According to HSE, Be_{Al}-V_{As} in zinc-blende aluminum arsenide (in its lowest form at each charge) (remark: it may have changed its form; not checked against measurements) has a formation energy relative to the unstrained crystal at -2% biaxial strain in the (001) plane, most stable orientation, defect charge -1, Fermi energy at the valence band edge of -484 meV and an E_form(ε = -1%) − E_form(ε = 0), uniaxial σ ∥ [110], q = -1, E_F = E_V, lowest-energy orientation of -219 meV.